Computed values

| Compound | System | Theory | Remark | Result |
|---|---|---|---|---|
| surface reaction BHF_ads → BH_ads + F_ads on single-crystal Mo(110) | - | optB88-vdW//rev-vdW-DF2 | the same calculation in rev-vdW-DF2 missed its lab check | activation barrier from the adsorbed reactant 1.08 eV |
| one Cl atom replacing one O atom in amorphous In-Ga-Zn oxide (In:Ga:Zn atomic ratio 10:1:1) | O site originally coordinated by Ga (1.86 Å) and three In (2.18, 2.24 and 2.28 Å) | DFT-r2SCAN | a learned potential made the glass; not checked against measurements; one site in one model; the ion has left its site, so it's more like an interstitial near a neutral vacancy; includes a lasting rearrangement of the glass | transition level below conduction band (+1/-1) -0.66 eV |
| aqueous-phase reaction of H2O with SiH(SiH3)(OH)-SiH3 (Si cluster model) that breaks the Si-Si bond | 3 additional explicit water molecules, pure water, associative mechanism | DLPNO-CCSD(T)/CBS//B3LYP-D4 plus ωB97M-V/SMD solvation | this method missed its lab check; the change with temperature is unreliable | log10 of the Eyring rate per bond in s⁻¹ (80 °C, in pure water) -5.4; log10 of the Eyring rate per bond in s⁻¹ (160 °C, in pure water) -3.5 |
| gaseous MoMe(CO)3⁺ | cation of: tricarbonyl(methyl)molybdenum | ωB97M-V//ωB97X-D3(BJ) | - | ground-state spin multiplicity 1 |
| *CH3NH2 → *CH3NH + *H on RuAl(100) (Al-terminated) | - | harmonic transition-state theory on RPBE//rev-vdW-DF2 | - | log10 of the backward rate constant in s⁻¹ (300 °C, per site at unit coverages) 1.9; log10 of the reaction probability per collision from the gas (300 °C) -6.9 |
| added Si atom in a-Ti37Al27C36 | geometry-optimized from the largest cavities, site average | RPBE on r²SCAN geometries | the same calculation in r2SCAN missed its lab check; a learned potential made the glass; single hops understate the barrier to diffusion | barrier of the easiest single hop 1.18 eV; solution energy at the easiest hop's saddle (against bulk Si) 1.34 eV |
| Na + Zn system (two neutral atoms in free space) | spin treatment: unrestricted, state: lowest found | scalar-relativistic LDA | unlike r2SCAN's | net number of unpaired spins (0.8 Å apart) 1 |
| gaseous ZnFCl | name: chlorofluorozinc | B2GP-PLYP-D3(BJ)//ωB97X-D3(BJ) | not checked against measurements | adiabatic ionization energy 11.96 eV; vertical electron affinity 0.27 eV; adiabatic electron affinity 1.00 eV; anion vertical detachment energy 2.25 eV |
| gas-phase protolysis Ni(tmeda)Cl2 + HCOOH → Ni(tmeda)(HCOO)Cl + HCl | tmeda: tetramethylethylenediamine | transition-state theory with Eckart tunneling on ωB97M-V//ωB97X-D3(BJ) | this method missed its lab check on rates | log10 of the rate constant in cm³ molecule⁻¹ s⁻¹ (100 °C, high-pressure limit) -16.6; log10 of the rate constant in cm³ molecule⁻¹ s⁻¹ (200 °C, high-pressure limit) -16.3; log10 of the rate constant in cm³ molecule⁻¹ s⁻¹ (300 °C, high-pressure limit) -16.1; log10 of the rate constant in cm³ molecule⁻¹ s⁻¹ (400 °C, high-pressure limit) -15.9 |
| nitrogen substituting for oxygen in amorphous indium gallium oxide with In:Ga = 1:2 | at an O site originally bonded to Ga at 1.79 Å, Ga at 1.83 Å, Fermi level at the conduction band minimum, against ½N2 and ½O2 | DFT-HSE06 | a learned potential made the glass; not checked against measurements, and a related check on crystals missed; one site in one model | formation energy (charge +1) 5.40 eV; formation energy (charge -1) 3.60 eV |
| HF-mediated Si–N bond breaking with H3O⁺ participation in the Si(NHSiH3)2(NH2)-NHSiH3 cluster model of SiN_x in aqueous media | 3 more waters included explicitly, 1 mol dm⁻³ etchant with its components already associated, proceeds associatively | ωB97M-V/SMD//B3LYP-D4 | this method missed its lab check; probably overstates the barrier, as another protonated group would leave first; ωB97M-V's Si-N barriers are far below those from measured etch rates | gas-phase electronic part of the Gibbs energy barrier at 25 °C 9.3 kJ/mol; continuum solvation part of the Gibbs energy barrier at 25 °C 31.3 kJ/mol; zero-point part of the Gibbs energy barrier at 25 °C -7.0 kJ/mol; thermal enthalpy part of the Gibbs energy barrier at 25 °C 1.4 kJ/mol; entropic (-TΔS) part of the Gibbs energy barrier at 25 °C -4.1 kJ/mol |
| S at the Ir(111)/Ti(0001) coincidence interface | A = 1.02 nm² per solute, coincidence lattice of 16:13 surface meshes, azimuthal rotation 13.9°, Ti strained by 2.7% and 2.7% | RPBE | the same calculation in r2SCAN missed its lab check; an idealized interface, with no sites tried inside the Ti; the interface's composition is only metastable; a lower structure may exist; a lower, rearranged form isn't counted; the conductor would break within itself first | Rice-Wang change in the work of separation per solute atom (negative if embrittling) (solute on the Ti fracture surface) -4.52 eV |